DFT results

Compound  Space group  Case  Functional  Remark  Result
monoclinic La$_6$Ru$_2$Zn  C2/m  (010) face, 7.8 Å thick film  PBEsol  -  density of states within about 0.2 eV of the Fermi energy 1.116 states/eV per atom
tetragonal La$_4$YSn$_3$  I4/mcm  -  MACE-MPA-0 (machine-learned potential)  -  incompressibility 44 GPa
hexagonal BaPd$_2$Ga  P6$_3$/mmc  -  PET-OMat-S (machine-learned potential)  -  heat of formation -0.7 eV atom⁻¹
tetragonal HfPdCu  P4/mmm  (110) face, 9.5 Å thick film  vdW-DF-C09  doubtful: it includes the strain energy of another functional's geometry  surface energy per unit area 2.1 J/m2
monoclinic Ir$_2$Sn$_3$  C2/c  -  PET-OMAD-S (machine-learned potential)  -  polycrystalline shear modulus in the Voigt-Reuss-Hill approximation 46.53 GPa; VRH Young's modulus 123.4 GPa; ν$_H$ 0.326; longitudinal sound velocity v$_l$ (polycrystalline) 3.946 km/s; shear sound speed (polycrystalline) 2.007 km/s; θ$_D$ from the mean sound velocity 241.6 K
orthorhombic Zr$_2$SSe$_3$  Pmn2$_1$  two-dimensional crystal, thickness 1 layer  mBEEF  doubtful: it includes the strain energy of another functional's geometry  heat of formation -1.5 eV atom⁻¹
monoclinic In$_4$GaAlSb$_6$  C2  -  HISS  -  density of states within about 0.4 eV of the Fermi energy 0.332 states/eV per atom
cubic Mg$_3$CdS$_4$  P$\bar{4}$3m  $\mathrm{Hg_{Cd}}$, 1 of 8 replaced  HSE06  -  theoretical max. energy gap near E$_F$ 3.661 eV; theoretical gap between the highest occupied and lowest unoccupied levels 3.661 eV
monoclinic Sc$_4$Sb$_2$PS  P2/m  neutral $\mathrm{V_{Sc}}$ (next to 2 P, 1 S and 3 Sb), 32-atom supercell  r2SCAN  -  density of states within about 0.4 eV of the Fermi energy 0.301 states/eV per atom
tetragonal Nb$_{10}$MoWSn$_4$  I$\bar{4}$2m  -  PBEsol  -  density of states within about 0.4 eV of the Fermi energy 0.988 states/eV per atom; Nb$_5$MoSn$_2$–Nb$_5$WSn$_2$ mixing energy (P$\bar{4}$m2 endmembers as reference) -0.196 meV atom⁻¹
orthorhombic Ag$_8$Au$_2$Sn$_2$Bi$_3$Sb  Fmm2  -  PET-MAD-S 1.6 (machine-learned potential)  -  max. Γ phonon freq. (computed cell) 122.5 cm^-1
baddeleyite-type TaNO  -  $\mathrm{Ga_{Ta}}$, 1 of 8 replaced  r2SCAN  -  net magnetic moment of the simulation cell (spin only) 2 μ_B; highest spin magnetic moment among all atomic sites 0.568 μ_B
monoclinic Na$_5$Cl$_4$Br  C2/m  -  PBEsol+D3(BJ)  doubtful: it includes the strain energy of another functional's geometry  heat of formation -1.9 eV atom⁻¹
trigonal KMnSbI$_6$  P312  -  r2SCAN+rVV10  -  electron effective mass 1.59 m_0
tetragonal V$_4$CrCo  P4/mmm  neutral $\mathrm{O_{i}}$, 24-atom supercell  TM  -  density of states within about 0.4 eV of the Fermi energy 0.980 states/eV per atom
monoclinic InRhF$_6$  C2/m  two-dimensional crystal, 2-layer stack  rVV10  -  VBM depth below vacuum 7.5 eV
Hf2Mn3Ge  P63/mmc  (10-10) surface, 12.8 Å film  HISS  -  net spin moment 1.5 μB/atom
Ti7Co3  P63mc  neutral Ti vacancy (site 2 of 3), 40-atom cell, Ti-rich  SevenNet-l3i5 (machine-learned potential)  -  energy of formation 2.1 eV
GdB2  P6/mmm  -  HSE06  -  density of states within about 0.2 eV of the Fermi energy 0.317 states/eV per atom; near-E$_F$ spin polarization -34.75 %; highest spin magnetic moment among all atomic sites 7.194 μ_B
cubic V$_3$Co  Pm$\bar{3}$n  $\mathrm{Mn_{V}}$, 1 of 24 replaced  r2SCAN  doubtful  cell length a 4.614 Å; mean distance between the dopant and its 14 nearest neighbours 2.677 Å; relative change in volume per atom -0.103 %
orthorhombic InAlN$_2$  Pna2$_1$  (010) face, 16.6 Å thick film  PBEsol  -  electron affinity 4.3 eV
tetragonal WPt$_5$Zn$_4$  P4/mmm  -  PET-OMat-S (machine-learned potential)  -  incompressibility 184 GPa
rhombohedral La$_2$CoCuO$_6$  R$\bar{3}$  -  PBEsol  -  incompressibility 180 GPa
monoclinic Ta$_2$TiNb$_3$W$_8$Cr$_2$  Pm  -  HSE06  -  density of states within about 0.4 eV of the Fermi energy 0.615 states/eV per atom